Calculated properties

We ran r2SCAN meta-GGA on NbMoW$_6$ (space group Pmmm) (superlattice with a 1 + 1 repeat) and found that its mean distance from Mo to its 8 nearest neighbours is 2.747 Å.